Simulation summary

compound  space group  system  method  remark  result
K2PuCl6  C2/m  (110) surface, 17.6 Å film  BEEF-vdW  -  largest spin moment on one atom 4.332 μB
Hf5Sn4  P63/mcm  neutral Sn-on-Hf antisite (14-fold site), 36-atom cell  r²SCAN  -  density of states within about 0.4 eV of the Fermi level 0.475 states/eV per atom
Fe6GeGa  P-6m2  -  HSE  doubtful  formation energy -0.1 eV per atom
Ru3Co4Rh  Pmm2  -  r²SCAN  -  volume 12 Å³ per atom
TlHF2  I4/mcm  (100) surface, 8.8 Å film  HSE  -  distance between the film's outermost nuclei 7.073 Å; shortest distance between two atoms 1.027 Å
CaWO4  P2/c  (010) surface, 17.3 Å film  rev-vdW-DF2  -  calculated smallest direct gap 3.713 eV
CaCu2Ga3  P6/mmm  substitutional Pd impurity at the Cu site, 1 in 12  HSE  -  density of states within about 0.4 eV of the Fermi level 0.230 states/eV per atom
ZrNiAuAl  P-6m2  substitutional Pd impurity at the Ni site, 1 in 8  r²SCAN  -  density of states within about 0.4 eV of the Fermi level 0.429 states/eV per atom
Ba2OTe  P4/nmm  substitutional P impurity at the O site, 1 in 8  r²SCAN  -  lattice constant a 5.150 Å; lattice constant c 10.14 Å; mean distance from the doped site to its 5 nearest neighbours 2.969 Å; change in volume per atom 4.035 %
Cs2RuCl6  Fm-3m  (110) surface, 10.7 Å film  GGA-PBEsol  -  work function 5.7 eV
HfZr7N8  C2/m  substitutional F impurity at the N site (site 4 of 4), 1 in 24  SevenNet-l3i5 (machine-learned potential)  -  substitution energy -0.2 eV
Ca3Ni2Ga3  P21/m  substitutional Hf impurity at the Ca site (9-fold site), 1 in 12  r²SCAN+SOC  -  density of states within about 0.4 eV of the Fermi level 0.607 states/eV per atom
Al4N2PAs  P3m1  (11-20) surface, 5.3 Å film  SevenNet-l3i5 (machine-learned potential)  -  surface energy 0.5 J/m²
Pd5SnTeSe  Cmmm  -  rev-vdW-DF2  -  density of states within about 0.4 eV of the Fermi level 0.440 states/eV per atom; energy of mixing from Pd5SnTe2 and Pd5SnSe2 in the I4/mmm structure 0.377 meV/atom
Nb3Pd  Pm-3n  neutral Pd monovacancy, 32-atom cell, Nb-rich  PET-OMAD-S (machine-learned potential)  -  formation energy 2.8 eV
Ga4Al3P7  Imm2  -  HSE  -  calculated widest gap near the Fermi level 2.274 eV; calculated gap between filled and empty levels 2.274 eV